First-principles data

PBE0-D3(BJ)//ωB97X-D3(BJ) gives gaseous Al(SiH3) (name: (silyl)aluminium) (remark: not checked against measurements) a vertical ionization potential of 7.52 eV, an ionization energy (adiabatic) of 7.30 eV, an E(neutral) − E(anion) with both at the neutral equilibrium geometry of 0.73 eV, an EA (adiabatic) of 0.82 eV and an E(neutral) − E(anion) at the anion's equilibrium geometry of 0.85 eV.

ωB97M-V//ωB97X-D3(BJ) predicts that the gas-phase dissociative ionization e⁻ + B(allyl)Cl2 → B(allyl)Cl + Cl⁺ + 2 e⁻ (remark: not checked against measurements) has a 0 K thermochemical limit for the reaction of 17.53 eV.